r2SCAN meta-GGA run on Ti2Fe3Co4Si3 (P-3m1, #164) finished: E_f = -0.51 eV/atom
r2SCAN meta-GGA run on Yb2Si (Fm-3m, #225) finished: E_f = -0.54 eV/atom
r2SCAN+U+rVV10 run on FePdSbO5 (P-1) finished: E_f = -1.38 eV/atom
r2SCAN+rVV10 run on CuBiSb2 (P-3, #147) finished: E_f = 0.04 eV/atom
r2SCAN meta-GGA run on HfInGa2 (P4/mmm, #123) finished: E_f = -0.07 eV/atom
r2SCAN+rVV10 run on Cs2OsBr6 (I4/mmm) finished: E_f = -1.15 eV/atom
r2SCAN meta-GGA run on Cs9(CN)2Cl7 (Cm) finished: E_f = -1.68 eV/atom
r2SCAN meta-GGA run on BaPdAs2 (Cmcm, #63) finished: E_f = -0.93 eV/atom
r2SCAN meta-GGA run on TiNb5Mn9Sn5 (I-4, #82) finished: E_f = -0.12 eV/atom
r2SCAN meta-GGA run on TiWO5 (P-1) finished: E_f = -2.73 eV/atom
r2SCAN meta-GGA run on Mg4V7Tc5O24 (R3, #146) finished: E_f = -2.34 eV/atom
r2SCAN meta-GGA run on Co2AlSi2 (P3m1, #156) finished: E_f = -0.48 eV/atom
r2SCAN+rVV10 run on Be3Bi2P4 (P1, #1) finished: E_f = -0.23 eV/atom
r2SCAN meta-GGA run on V5Mn2Zn3 (Pmm2, #25) finished: E_f = -0.10 eV/atom
r2SCAN+D4 run on antimony arsenide (SbAs) (R-3m, #166) finished: E_f = 0.01 eV/atom
r2SCAN meta-GGA run on ScCoPdIn (P4/nmm) finished: E_f = -0.58 eV/atom